Calculated properties

Formula	Symmetry	Method	Result
Mn3V(PO4)4	Pm, no. 6	r²SCAN+U shifted to the HSE06 gap	refractive index n (λ → ∞) 1.92; high-frequency dielectric constant ε∞ 3.70; optical constant n at 589 nm 2.29; optical anisotropy Δn in the long-wavelength limit 0.090; birefringence (λ = 589 nm) 0.525; optical absorption edge at 1 μm⁻¹ (direct transitions only) 2.00 eV
Li2PmNpO6	R-3, no. 148	r²SCAN	formation energy from the elements -2.83 eV per atom
Sc4Cu2GaAl	R-3m, no. 166	r²SCAN	Sc 3d PDOS at EF (states/eV/Sc atom) 0.88; Cu 3d PDOS at EF (states/eV/Cu atom) 0.13; Ga 4s PDOS at EF (states/eV/Ga atom) 0.004; Ga 4p PDOS at EF (states/eV/Ga atom) 0.21; Al 3p PDOS at EF (states/eV/Al atom) 0.16
caesium hydroxide (CsOH)	Pnma, no. 62	r²SCAN	modulus of elasticity in shear 11.0 GPa; Young's modulus E 28.3 GPa; Poisson's ratio 0.28; theoretical density 4.47 g/cc; bulk modulus 21.7 GPa; A^U 0.59